Computed values

crystal & symmetry & case & method & remark & result \\
\hline
HfTeHI & R3m & sheet, 2 layers & TASK & - & m$_e$* 1.37 m0 \\
MnGaSn & I4/mmm, no. 139 & (0 0 1) facet, 18.3 Å film & r2SCAN & - & net spin moment 1.20 μB/atom \\
HfZrSbAs & P$\bar{3}$m1, no. 164 & - & HSE06 & - & density of electronic states g(E) within roughly 0.4 eV on either side of the Fermi level 0.232 states/eV per atom \\
Ga$_3$PAs$_2$ & Cmc2$_1$, no. 36 & (0 1 0) facet, 10.2 Å film & optB88-vdW & doubtful: it includes the strain energy of another functional's geometry & γ$_{surf}$ 0.64 J/m2 \\
PbSe$_2$ & I4/mcm, no. 140 & - & r²SCAN+rVV10 & - & atomic volume 26.8 Å³ per atom \\
GaBP$_2$ & P3m1, no. 156 & (11$\bar{2}$0) facet, 5.2 Å film & HSE06 & - & γ$_{surf}$ 0.69 J/m2 \\
YFeB & P4/nmm, no. 129 & (1 0 1) facet, 12.7 Å film & MACE-MPA-0 (machine-learned potential) & - & γ$_{surf}$ 1.50 J/m2 \\
CoCu$_3$ & C2/m, no. 12 & (0 1 0) facet, 7.4 Å film & r2SCAN & - & density of electronic states g(E) within roughly 0.2 eV on either side of the Fermi level 0.544 states/eV per atom; spin polarization ratio near the Fermi energy -28.89 %; maximum atom-resolved spin moment 1.996 μB \\
HfMnIrRh & F$\bar{4}$3m, no. 216 & point defect Mn$_{\mathrm{Rh}}^{0}$, 32-atom cell, from the pure elements & SevenNet-0 (machine-learned potential) & - & energy of formation 0.95 eV \\
LaFeSi & P4/nmm & - & PBEsol+U & - & density of electronic states g(E) within roughly 0.4 eV on either side of the Fermi level 0.918 states/eV per atom \\
Ti$_2$InN MAX phase & - & point defect As$_{\mathrm{In}}$, 25% As & LDA & - & density of electronic states g(E) within roughly 0.4 eV on either side of the Fermi level 0.539 states/eV per atom \\
ordered Mg$_{0.25}$Zn$_{0.75}$Se & P$\bar{4}$3m, no. 215 & point defect V$_{\mathrm{Zn}}^{0}$, 32-atom cell & HISS & doubtful & total spin moment m$_s$ of the cell 0.250 μB; maximum atom-resolved spin moment 0.043 μB \\
Ir$_4$Al & - & slab cut parallel to the (100) plane, about 9 Å thick ({310} on the underlying cubic axes), with Co for the outermost Ir & HSE06 & - & calculated energy gap 0.00 eV \\
TiMo$_5$IrAg & Pmm2, no. 25 & point defect Pb$_{\mathrm{Ag}}$, 1 in 4 & r²SCAN+SOC & - & density of electronic states g(E) within roughly 0.4 eV on either side of the Fermi level 0.924 states/eV per atom \\
Fe$_5$Al$_2$ & R$\bar{3}$m, no. 166 & - & LDA & - & density of electronic states g(E) within roughly 0.4 eV on either side of the Fermi level 0.707 states/eV per atom; spin polarization ratio near the Fermi energy -35.70 %; maximum atom-resolved spin moment 2.495 μB \\
ZnSnSiO$_5$ & C2/c, no. 15 & - & r2SCAN & - & E$_f$ -2.24 eV per atom \\
Sr$_2$Cu$_3$InGe$_4$ & P$\bar{4}$m2, no. 115 & - & BEEF-vdW & - & density of electronic states g(E) within roughly 0.4 eV on either side of the Fermi level 0.327 states/eV per atom \\
Ti3Pd2 & P4/mmm & (101) surface, 11.2 Å film & PBEsol & - & calculated energy gap 0.00 eV \\
Sr$_2$NiCu & P6$_3$/mmc, no. 194 & (10$\bar{1}$0) facet, 10.8 Å film & vdW-DF3-opt2 & - & density of electronic states g(E) within roughly 0.2 eV on either side of the Fermi level 0.622 states/eV per atom \\
NiSn$_2$ & Pnma, no. 62 & (0 1 0) facet, 8.0 Å film & r2SCAN & - & density of electronic states g(E) within roughly 0.2 eV on either side of the Fermi level 0.549 states/eV per atom \\
Nb$_3$Ag$_2$ & I4/mmm, no. 139 & (1 1 0) facet, 7.1 Å film & HSE06 & - & calculated energy gap 0.00 eV \\
Hf$_4$Ir$_4$Co$_2$Ni$_2$AlGa$_3$ & Fmm2, no. 42 & - & MACE-MPA-0 (machine-learned potential) & doubtful: it relaxed to a cell whose proportions differ from the given one's by over 8% & atomic volume 15.0 Å³ per atom \\
Y$_4$RuCu$_2$Zn & R$\bar{3}$m, no. 166 & (11$\bar{2}$0) facet, 9.7 Å film & HSE06 & - & work function 3.19 eV \\
TiCu$_4$ZnAl$_2$ & P4/mmm, no. 123 & point defect Au$_{\mathrm{Zn}}$, 1 in 4 & r2SCAN & - & a 4.018 Å; c 6.585 Å; average of the 12 shortest interatomic distances from the doping site 2.702 Å; change in average atomic volume 1.099 % \\